Calculated properties

| Formula | Symmetry | Functional | Volume [Å³/atom] |
|---|---|---|---|
| Nb$_{2}$Pb$_{2}$O$_{7}$ pyrochlore | - | PBE | 14.3 |
| Cu$_{12}$PtEu | No. 226 | PBE+U | 14.6 |